First-principles data

At the LDA (VWN) level, RuTi$_3$ in #123 (remark: doubtful: it includes the strain energy of another functional's geometry) shows a ΔE (vs. Immm phase) of 45.74 meV/atom.